O vacancy near the interface of an amorphous HfO₂ layer on a WS₂ monolayer, 3.2 Å into the amorphous HfO2 from interface 1, total charge 0, reaction: among the atoms of the O vacancy + H2, a step that breaks Hf-H and forms Hf-H by r2SCAN+rVV10 (remark: one path at one site in one model; a more direct path may be much lower; a doubtful saddle; no saddle lies above both ends; not checked against measurements) → backward barrier 1.38 eV
α-Al₂O₃ [R3̄c], Mo-on-Al substitution (Mo_Al), charge +1, spin 1, about C1 symmetry, nucleus: Al with 6 O at 1.85 to 1.98 Å, 3.55 Å from the atom with the most spin, mean of 2 alike by r2SCAN on HSE06 geometries → ²⁷Al quadrupolar coupling constant 1.44 MHz, atomic spin population (Voronoi partitioning) 0.004 electrons
Ta₂N [P3̄1m], Sc-on-Ta substitution (Sc_Ta), chemical potentials bounded by the elemental phases or spontaneous vacancy formation, competing compounds not considered by PBEsol on r2SCAN geometries (remark: not checked against measurements) → Sc impurity formation energy in the Ta-rich limit, referenced to bulk Sc -0.81 eV, Sc impurity formation energy in the N-rich limit, referenced to bulk Sc -2.40 eV
amorphous InGaZnO4 (cooled at 270 K/ps), Zn atom (bonded to 4 O; 3.00 Å from the defect) at an O vacancy holding one H (charge -1; as H on metal; the missing O was bonded to 1 In, 1 Ga and 2 Zn; nearest metals Ga at 1.7 Å, Zn at 1.9 Å, In at 2.1 Å, Zn at 2.2 Å and Zn at 3.4 Å) by DFT (r2SCAN) (remark: not checked against measurements; a learned potential made the glass; metals trap two of the electrons, and in HSE06 such forms are almost never as stable as charge +1; without the cell's charged background, about 0.2 eV higher per unit of positive charge; with the core hole its sign may differ) → initial-state zinc 1s core-electron binding energy minus its mean value in the film without defects -0.34 eV, initial-state Zn 1s core-level binding energy shift relative to the same atom in the defect-free structure -0.06 eV
periclase (MgO), interstitial Ar (Arᵢ), most stable configuration on the diffusion path by hybrid DFT (HSE06) (remark: a rival form or path lies close; not checked against measurements) → V_rel (q = 0) 34.4 Å³
gaseous TiCp(NMe2), name: (cyclopentadienyl)(dimethylamido)titanium by G0W0@ωB97X-D3(BJ)//ωB97X-D3(BJ) (remark: not checked against measurements) → binding energy of occupied level 7 counted down from the HOMO, degenerate levels counted once 12.9 eV, binding energy of occupied level 8 counted down from the HOMO, degenerate levels counted once 13.2 eV, binding energy of occupied level 9 counted down from the HOMO, degenerate levels counted once 13.5 eV, binding energy of occupied level 10 counted down from the HOMO, degenerate levels counted once 13.6 eV, binding energy of occupied level 11 counted down from the HOMO, degenerate levels counted once 14.8 eV, binding energy of occupied level 12 counted down from the HOMO, degenerate levels counted once 15.2 eV
layered hexagonal phase of GaN containing lithium at 8.33% and phosphorus at 8.33% of the cation sites, constrained to stay flat, stress-free, Ga₄₀Li₄P₄N₄₈ SQS supercell, one configuration by r2SCAN+rVV10 → V/N_cation 21.54 Å³, c/a ratio 1.401
AlH(CH₃)₂* dissociation to AlH(CH₃)* and CH₃* on Al-precovered, Al-terminated Al₃Ta(110) (17.2 added atoms/nm²), periodic surface cell of 1.4 square nanometres by RPBE//rev-vdW-DF2 (remark: this method puts whole depositions too far uphill; the surface itself rearranges) → ΔrE for separately adsorbed species 0.19 eV
bare Cu(100), surface Cu atom (bonded to 8 Cu, and to Si of the adsorbate; level with the adsorbate-free surface's top heavy atom) beside reacted SiH2Cl2 (split into ClH2Si (on Cu) and Cl (on Cu)), coverage 0.99 per nm² by r2SCAN ΔSCF on r2SCAN+rVV10 geometries (remark: its lab check passed, but had no case like this; other products may be lower) → BE(Cu 2p3/2) relative to the Fermi edge with single-line experimental calibration 933.07 eV, ΔBE(Cu 2p3/2) vs. the substrate peak 0.26 eV, initial-state contribution to the substrate-referenced copper 2p3/2 binding-energy shift 0.33 eV, screening component of the substrate-referenced copper 2p3/2 binding-energy shift -0.07 eV
the reaction SiI3CH2CHCH2* → SiI2CH2CHCH2* + I* on Co/Si-terminated CoSi2(110) by rev-vdW-DF2 (remark: not checked against measurements) → ΔrE for separately adsorbed species -1.60 eV
reaction Hf(NH2)Cp2* + H* → Hf(NH2)(Cp)* + CpH* on Hf/N-terminated HfN(100) by RPBE//rev-vdW-DF2 (remark: the saddle is only one stage's, and another may be higher; a lower path, on which other bonds change too, may exist; the barrier may be far too high, as the path may not begin at the reactant's lowest pose; DFT didn't follow the whole path) → activation barrier from reactants adsorbed at infinite separation 2.01 eV
amorphous InGaZnO_x (In/Ga/Zn molar ratio 1/3/6), Ga atom (neighbours O at 1.82, 1.84, 1.85 and 1.91 Å; nearest metal Ga at 3.02 Å), pristine structure from quench run 8 by r2SCAN ΔSCF (remark: not checked against measurements; a learned potential made the glass) → Ga 2p core-level shift (CLS) from the mean Ga binding energy in the pristine film 0.02 eV
gaseous Sn(O2CH), name: (formato)tin by G0W0@ωB97X-D3(BJ)//ωB97X-D3(BJ) (remark: not checked against measurements) → binding energy of occupied level 7 counted down from the HOMO, degenerate levels counted once 15.6 eV, binding energy of occupied level 8 counted down from the HOMO, degenerate levels counted once 16.4 eV, binding energy of occupied level 9 counted down from the HOMO, degenerate levels counted once 17.2 eV, binding energy of occupied level 10 counted down from the HOMO, degenerate levels counted once 20.7 eV, binding energy of occupied level 11 counted down from the HOMO, degenerate levels counted once 30.7 eV, binding energy of occupied level 12 counted down from the HOMO, degenerate levels counted once 33.9 eV
Mo₂C [Pbcn], Cd diffusion via vacancies, substituting for Mo, with an Mo vacancy partner, cell setting a < c < b by DFT (r2SCAN) (remark: not checked against measurements; activation energies built on it missed their lab check) → migration barrier in all three dimensions 3.15 eV, highest saddle-point energy for solute jumps, relative to the most stable solute–vacancy pair 1.14 eV
an O vacancy near the interface of HfSiO4 on Si(001), 2.9 Å into the amorphous HfSiO4 from interface 2, the lower (001) face of Si against HfSiO4, at a site bonded to 3 Hf by hybrid DFT (HSE06) (remark: one site in one model; one charge is only metastable; includes a wider rearrangement of the stack; the carrier is trapped on other atoms nearby; not converged with the cell's size; this method missed its lab check; includes rebonding) → ΔQ = (Σ mi ΔR_i²)^½ between charge states +1 and 0 14.2 amu^½ Å
CH₃CHOH adsorbed on the Mo(110) surface with 2.3 preadsorbed acetylacetonate ligands per nm², 1.75 nm² cell, acac: acetylacetonate by rev-vdW-DF2 (remark: the layer has a lower arrangement that the search missed) → d(O–H) in the adsorbate 0.98 Å